{"formula": "LaCo2B2", "sg": "I4/mmm, #139", "case": "r2SCAN-relaxed structure", "xc": "r²SCAN + spin-orbit coupling + Boltzmann transport with a constant mean free path", "remark": "the same calculation in r2SCAN missed its lab check", "weak-field ordinary Hall coefficient at 295 K with the magnetic field along the a axis [×10⁻¹⁰ m³/C]": 0.541, "ordinary part of the weak-field Hall coefficient at 295 K for H//c (RH < 0 if electron-like) [×10⁻¹⁰ m³/C]": 5.39, "orientation-averaged normal Hall coefficient at 295 K (low field, negative for n-type conduction) [×10⁻¹⁰ m³/C]": 2.16}
{"formula": "GeNb3S6", "sg": "P63/mcm, #193", "case": "r2SCAN-relaxed structure", "xc": "PBEsol + Boltzmann transport with a constant relaxation time", "remark": "the same calculation in r2SCAN missed its lab check on Hall coefficients for a constant mean free path; so anisotropic that a polycrystal's value can lie far from the mean", "weak-field ordinary Hall coefficient at 295 K with the magnetic field along the a axis [×10⁻¹⁰ m³/C]": 8.13, "ordinary part of the weak-field Hall coefficient at 295 K for H//c (RH < 0 if electron-like) [×10⁻¹⁰ m³/C]": 13.1, "orientation-averaged normal Hall coefficient at 295 K (low field, negative for n-type conduction) [×10⁻¹⁰ m³/C]": 9.78}
{"formula": "LuRu2Si2", "sg": "I4/mmm, #139", "case": "r2SCAN-relaxed structure", "xc": "r²SCAN + Boltzmann transport with a constant mean free path", "remark": "this method missed its lab check", "weak-field ordinary Hall coefficient at 295 K with the magnetic field along the a axis [×10⁻¹⁰ m³/C]": 1.86, "ordinary part of the weak-field Hall coefficient at 295 K for H//c (RH < 0 if electron-like) [×10⁻¹⁰ m³/C]": 0.985, "orientation-averaged normal Hall coefficient at 295 K (low field, negative for n-type conduction) [×10⁻¹⁰ m³/C]": 1.57}
{"formula": "BaZnPb", "sg": "P63/mmc, #194", "case": "r2SCAN-relaxed structure", "xc": "LAK + Boltzmann transport with a constant relaxation time", "remark": "the same calculation in r2SCAN missed its lab check on Hall coefficients for a constant mean free path; a component's sign depends on the scattering that is assumed; so anisotropic that a polycrystal's value can lie far from the mean", "weak-field ordinary Hall coefficient at 295 K with the magnetic field along the a axis [×10⁻¹⁰ m³/C]": 75.8, "ordinary part of the weak-field Hall coefficient at 295 K for H//c (RH < 0 if electron-like) [×10⁻¹⁰ m³/C]": 114, "orientation-averaged normal Hall coefficient at 295 K (low field, negative for n-type conduction) [×10⁻¹⁰ m³/C]": 88.6}
{"formula": "Ni2SnP", "sg": "Pnma, #62", "case": "crystal structure from r²SCAN, cell edges b, c, a in order of increasing length", "xc": "PBEsol + Boltzmann transport with a constant mean free path", "remark": "the same calculation in r2SCAN missed its lab check; so anisotropic that a polycrystal's value can lie far from the mean", "weak-field ordinary Hall coefficient at 295 K with the magnetic field along the a axis [×10⁻¹⁰ m³/C]": 4.20, "ordinary RH at 295 K (H ∥ b, low-field limit, negative if electron-like) [×10⁻¹⁰ m³/C]": -1.47, "ordinary part of the weak-field Hall coefficient at 295 K for H//c (RH < 0 if electron-like) [×10⁻¹⁰ m³/C]": 0.793, "orientation-averaged normal Hall coefficient at 295 K (low field, negative for n-type conduction) [×10⁻¹⁰ m³/C]": 1.18}
{"formula": "CaAuGa", "sg": "Pnma, #62", "case": "r2SCAN-relaxed structure, b < a < c", "xc": "r²SCAN + spin-orbit coupling + Boltzmann transport with a constant mean free path", "remark": "the same calculation in r2SCAN missed its lab check; the mean Hall coefficient's sign depends on the scattering that is assumed", "weak-field ordinary Hall coefficient at 295 K with the magnetic field along the a axis [×10⁻¹⁰ m³/C]": 1.51, "ordinary RH at 295 K (H ∥ b, low-field limit, negative if electron-like) [×10⁻¹⁰ m³/C]": -2.36, "ordinary part of the weak-field Hall coefficient at 295 K for H//c (RH < 0 if electron-like) [×10⁻¹⁰ m³/C]": -4.11, "orientation-averaged normal Hall coefficient at 295 K (low field, negative for n-type conduction) [×10⁻¹⁰ m³/C]": -1.65}
{"formula": "HfAuGa", "sg": "P-6m2, #187", "xc": "r²SCAN + Boltzmann transport with electron-phonon scattering", "remark": "this method missed its lab check on Hall coefficients for a constant mean free path", "weak-field ordinary Hall coefficient at 295 K with the magnetic field along the a axis [×10⁻¹⁰ m³/C]": 32.5, "ordinary part of the weak-field Hall coefficient at 295 K for H//c (RH < 0 if electron-like) [×10⁻¹⁰ m³/C]": 53.3, "orientation-averaged normal Hall coefficient at 295 K (low field, negative for n-type conduction) [×10⁻¹⁰ m³/C]": 39.5, "phonon-limited Hall mobility at 295 K from direction-averaged transport coefficients [cm²/(V s)]": 74}
{"formula": "L12 PdCu3", "case": "r2SCAN-relaxed structure", "xc": "r²SCAN + Boltzmann transport with a constant mean free path", "remark": "this method missed its lab check", "ordinary Hall effect (OHE) coefficient at 295 K (weak field, negative for electrons) [×10⁻¹⁰ m³/C]": -0.437}